First-principles data

Mn<sub>2</sub>V<sub>3</sub>AlS<sub>8</sub> (R-3m, No. 166) by HSE06 → magnetic moment 0.29 μB per atom
TiVPd<sub>10</sub> (C2/m, No. 12) by r²SCAN → magnetic moment 0.14 μB per atom